DFT results

Q: What does r²SCAN give for Ti6AgZn2 (space group I4/mmm)?
A: The D_calc is 5.91 g/cm³, the energy above the lowest-energy combination of other phases is 1 meV atom⁻¹, the cohesive energy is 3.90 eV/atom and the Fermi-level density of states is 0.75 per eV per atom.

Task: estimate the r²SCAN result for Rb2PtTe (space group Cmcm, #63).
Answer: D_calc 5.53 g/cm³, energy above the lowest-energy combination of other phases 157 meV atom⁻¹ and cohesive energy 3.11 eV/atom

Task: estimate the r2SCAN+rVV10 result for RbTl5S3 (space group Cm, #8).
Answer: D_calc 7.28 g/cm³ and cohesive energy 2.99 eV/atom

Q: What does GGA-PBE give for La6AsTe2 (space group P-62m)?
A: The D_calc is 6.78 g/cm³, the energy above the lowest-energy combination of other phases is 65 meV atom⁻¹, the cohesive energy is 4.68 eV/atom and the Fermi-level density of states is 1.10 per eV per atom.

Task: estimate the r²SCAN result for VZn (space group P4/nmm, #129).
Answer: D_calc 6.99 g/cm³, cohesive energy 3.03 eV/atom and Fermi-level density of states 0.76 per eV per atom

Q: What does r²SCAN give for WCl4 (space group Fdd2, #43)?
A: The D_calc is 4.39 g/cm³, the energy above the lowest-energy combination of other phases is 100 meV atom⁻¹ and the cohesive energy is 3.58 eV/atom.
In the lab, WCl4 (C2/m) shows a density of 4.62 g/cm³ (288 to 298 K) and a cohesive energy of 3.76 eV per atom (heats of formation).

Q: What does r²SCAN give for RhNbO4 (space group Cmmm, #65)?
A: The D_calc is 6.45 g/cm³, the energy above the lowest-energy combination of other phases is 39 meV atom⁻¹ and the cohesive energy is 5.90 eV/atom.

Q: What does r²SCAN give for CeNi5Sn3 (space group Cmcm, #63)?
A: The D_calc is 8.39 g/cm³, the energy above the lowest-energy combination of other phases is 94 meV atom⁻¹, the cohesive energy is 4.38 eV/atom and the Fermi-level density of states is 0.65 per eV per atom.

Task: estimate the r²SCAN result for Cs2ThUO6 (space group Fm-3m, #225).
Answer: D_calc 7.78 g/cm³, energy above the lowest-energy combination of other phases 99 meV atom⁻¹ and cohesive energy 6.13 eV/atom

Task: estimate the r²SCAN result for NaTcO(AsO4) (space group Pnma, #62).
Answer: D_calc 4.52 g/cm³, energy above the lowest-energy combination of other phases 51 meV atom⁻¹ and cohesive energy 4.67 eV/atom

Q: What does r²SCAN give for Be2Al3B4 (space group P-3m1)?
A: The D_calc is 2.86 g/cm³, the energy above the lowest-energy combination of other phases is 214 meV atom⁻¹, the cohesive energy is 4.66 eV/atom and the Fermi-level density of states is 0.10 per eV per atom.

Task: estimate the r2SCAN+rVV10 result for CaZn (space group Cmcm).
Answer: D_calc 3.40 g/cm³, energy above the lowest-energy combination of other phases 0 meV atom⁻¹, cohesive energy 2.18 eV/atom and Fermi-level density of states 0.75 per eV per atom
In the lab, it shows a density of 3.23 g/cm³ (CrB type, X-ray density, X-ray diffraction).

Q: What does r2SCAN+rVV10 give for ThCuAsO (space group P4/nmm)?
A: The D_calc is 9.77 g/cm³, the energy above the lowest-energy combination of other phases is -69 meV atom⁻¹, the cohesive energy is 6.24 eV/atom and the Fermi-level density of states is 0.03 per eV per atom.

Task: estimate the r2SCAN+D4 result for SeI3Cl (space group I-43m, #217).
Answer: D_calc 4.54 g/cm³ and energy above the lowest-energy combination of other phases 83 meV atom⁻¹

Q: What does r2SCAN+rVV10 give for K2NaSc3Zr2O10 (space group Cm)?
A: The D_calc is 3.57 g/cm³, the energy above the lowest-energy combination of other phases is 68 meV atom⁻¹ and the cohesive energy is 6.40 eV/atom.

Task: estimate the r2SCAN+rVV10 result for CaMg2Bi2 (space group P-3m1).
Answer: D_calc 5.66 g/cm³, energy above the lowest-energy combination of other phases -93 meV atom⁻¹ and cohesive energy 2.89 eV/atom
When it is measured, the density is 5.8 g/cm³ (Al2CaSi2 type, direct density measurement).